- L21 GaTiCo2: r²SCAN mean Bader basin volume (Co) 13.5 Å³, mean Bader basin volume (Ti) 9.2 Å³, mean Bader basin volume (Ga) 13.0 Å³
- C15H11FO (space group Cc): r2SCAN+rVV10 mean Bader basin volume (C) 10.6 Å³, mean Bader basin volume (H) 6.0 Å³, mean Bader basin volume (O) 18.7 Å³, mean Bader basin volume (F) 15.5 Å³
- RuAg2Br4F2 (space group No. 12): r2SCAN+rVV10 mean Bader basin volume (Ag) 21.2 Å³, mean Bader basin volume (Ru) 12.4 Å³, mean Bader basin volume (Br) 28.3 Å³, mean Bader basin volume (F) 13.5 Å³
- CeBaK2S4 (space group No. 74): r2SCAN+rVV10 mean Bader basin volume (K) 22.0 Å³, mean Bader basin volume (Ba) 26.9 Å³, mean Bader basin volume (Ce) 19.2 Å³, mean Bader basin volume (S) 36.1 Å³
- Sr2Au4Ge3Bi (space group P-4m2): r²SCAN mean Bader basin volume (Sr) 19.4 Å³, mean Bader basin volume (Au) 26.3 Å³, mean Bader basin volume (Ge) 20.0 Å³, mean Bader basin volume (Bi) 27.3 Å³
- CrTlBr3 (space group No. 221): r2SCAN+U+rVV10 mean Bader basin volume (Tl) 32.2 Å³, mean Bader basin volume (Cr) 11.6 Å³, mean Bader basin volume (Br) 32.3 Å³
- MoWSe2S2 (space group No. 156): r2SCAN+rVV10 mean Bader basin volume (W) 13.5 Å³, mean Bader basin volume (Mo) 13.1 Å³, mean Bader basin volume (Se) 23.2 Å³, mean Bader basin volume (S) 21.5 Å³
- Al4SbAs3 (space group P-43m): r2SCAN+rVV10 mean Bader basin volume (Al) 8.0 Å³, mean Bader basin volume (Sb) 45.1 Å³, mean Bader basin volume (As) 39.1 Å³
- Ga2CoFe4 (space group No. 166): r²SCAN mean Bader basin volume (Fe) 11.6 Å³, mean Bader basin volume (Co) 12.4 Å³, mean Bader basin volume (Ga) 13.0 Å³
- Pd3CuK2F12 (space group No. 12): r2SCAN+U mean Bader basin volume (K) 21.8 Å³, mean Bader basin volume (Cu) 9.2 Å³, mean Bader basin volume (Pd) 13.4 Å³, mean Bader basin volume (F) 14.9 Å³
- Al6AgLa2Si4 (space group No. 166): r²SCAN mean Bader basin volume (La) 23.3 Å³, mean Bader basin volume (Ag) 34.0 Å³, mean Bader basin volume (Al) 9.3 Å³, mean Bader basin volume (Si) 34.1 Å³
- AlZn2Ag8 (space group No. 12): r²SCAN mean Bader basin volume (Ag) 17.8 Å³, mean Bader basin volume (Zn) 13.6 Å³, mean Bader basin volume (Al) 11.7 Å³
- In15SnO24 (space group C2): r²SCAN mean Bader basin volume (In) 12.5 Å³, mean Bader basin volume (Sn) 11.1 Å³, mean Bader basin volume (O) 13.7 Å³
- Al3Cu2NiHf2Y (space group No. 38): r²SCAN mean Bader basin volume (Y) 14.7 Å³, mean Bader basin volume (Hf) 15.6 Å³, mean Bader basin volume (Ni) 24.4 Å³, mean Bader basin volume (Cu) 22.3 Å³, mean Bader basin volume (Al) 11.9 Å³
- IrFe2Ge (space group No. 216): r²SCAN mean Bader basin volume (Fe) 10.4 Å³, mean Bader basin volume (Ir) 18.2 Å³, mean Bader basin volume (Ge) 12.6 Å³
- YScBrCl2 (space group C2/m): r2SCAN+rVV10 mean Bader basin volume (Y) 17.8 Å³, mean Bader basin volume (Sc) 20.0 Å³, mean Bader basin volume (Br) 32.7 Å³, mean Bader basin volume (Cl) 29.2 Å³
- Al3Pd12W (space group No. 123): r²SCAN mean Bader basin volume (W) 13.6 Å³, mean Bader basin volume (Pd) 16.5 Å³, mean Bader basin volume (Al) 7.6 Å³
- ZrTe2 (space group No. 12): r2SCAN+rVV10 mean Bader basin volume (Zr) 15.2 Å³, mean Bader basin volume (Te) 39.0 Å³
- BeBa3ON2 (space group No. 123): r²SCAN mean Bader basin volume (Ba) 25.8 Å³, mean Bader basin volume (Be) 2.8 Å³, mean Bader basin volume (O) 17.7 Å³, mean Bader basin volume (N) 23.4 Å³
- Sn4AuPt3Ba2 (space group No. 115): r²SCAN mean Bader basin volume (Ba) 25.7 Å³, mean Bader basin volume (Pt) 27.5 Å³, mean Bader basin volume (Au) 25.6 Å³, mean Bader basin volume (Sn) 21.9 Å³
- Pd8Mg2As (space group No. 71): r²SCAN mean Bader basin volume (Mg) 5.4 Å³, mean Bader basin volume (Pd) 18.4 Å³, mean Bader basin volume (As) 13.7 Å³
- AlInSc3 (space group No. 63): r²SCAN mean Bader basin volume (Sc) 15.4 Å³, mean Bader basin volume (In) 31.5 Å³, mean Bader basin volume (Al) 27.2 Å³
- Bi3AsTe2 (space group No. 15): r2SCAN+rVV10 mean Bader basin volume (Bi) 29.0 Å³, mean Bader basin volume (As) 27.1 Å³, mean Bader basin volume (Te) 35.5 Å³
- Mg2Ba2GeSi (space group No. 99): r²SCAN mean Bader basin volume (Ba) 31.2 Å³, mean Bader basin volume (Mg) 7.7 Å³, mean Bader basin volume (Ge) 46.7 Å³, mean Bader basin volume (Si) 46.9 Å³
- La6GeBi2Te3 (space group No. 12): r2SCAN+rVV10 mean Bader basin volume (La) 24.8 Å³, mean Bader basin volume (Ge) 39.1 Å³, mean Bader basin volume (Bi) 45.3 Å³, mean Bader basin volume (Te) 44.1 Å³
- YLa4Te7 (space group No. 8): r2SCAN+rVV10 mean Bader basin volume (La) 24.0 Å³, mean Bader basin volume (Y) 16.8 Å³, mean Bader basin volume (Te) 44.6 Å³
- olivine Fe2GeS4: r²SCAN mean Bader basin volume (Fe) 11.1 Å³, mean Bader basin volume (Ge) 13.0 Å³, mean Bader basin volume (S) 23.9 Å³
- TaLi3O4 (space group No. 13): r²SCAN mean Bader basin volume (Li) 3.0 Å³, mean Bader basin volume (Ta) 8.9 Å³, mean Bader basin volume (O) 14.2 Å³
- Rb2CsTe2 (space group No. 63): r2SCAN+rVV10 mean Bader basin volume (Cs) 46.4 Å³, mean Bader basin volume (Rb) 32.2 Å³, mean Bader basin volume (Te) 61.8 Å³
- ScKRb2Br6 (space group No. 14): r2SCAN+rVV10 mean Bader basin volume (Rb) 29.3 Å³, mean Bader basin volume (K) 20.7 Å³, mean Bader basin volume (Sc) 10.3 Å³, mean Bader basin volume (Br) 42.3 Å³
- ZnLi3NaTeO6 (space group No. 5): r²SCAN mean Bader basin volume (Na) 7.0 Å³, mean Bader basin volume (Li) 3.2 Å³, mean Bader basin volume (Zn) 8.9 Å³, mean Bader basin volume (Te) 8.4 Å³, mean Bader basin volume (O) 14.2 Å³
- Pd2RhFe2 (space group No. 12): r²SCAN mean Bader basin volume (Fe) 10.7 Å³, mean Bader basin volume (Rh) 16.2 Å³, mean Bader basin volume (Pd) 15.8 Å³